DFT results

CuTh$_{2}$C$_{2}$ in I4/mmm
functional: DFT-r2SCAN
enthalpy of formation: -0.38 eV/atom

Ru$_{7}$Ta in P$\bar{6}$m2
functional: DFT-r2SCAN
magnetization M: 0.00 Bohr magnetons per atom